First-principles data

According to PBE hop and exchange barriers with kinetic Monte Carlo, Pd on Pd(100), at 390 K and 0.001 ML/s has an atoms exchanged into the seed of 0.0 %. At the PBE hop and exchange barriers with kinetic Monte Carlo level, Rh/Rh(100) (T = 620 K, F = 0.5 ML/s) shows an atoms exchanged into the seed of 0.0 %. According to PBE hop and exchange barriers with kinetic Monte Carlo, Ag on Ag(100) at +2% strain, at 240 K and 0.05 ML/s has an atoms exchanged into the seed of 0.0 %. At the PBE hop and exchange barriers with kinetic Monte Carlo level, Pd deposited on Rh(100) at 390 K and 0.3 ML/s shows an atoms exchanged into the seed of 0.0 %. At the PBE hop and exchange barriers with kinetic Monte Carlo level, Cu deposited on Pd(100) at 345 K and 0.001 ML/s shows an atoms exchanged into the seed of 0.8 %.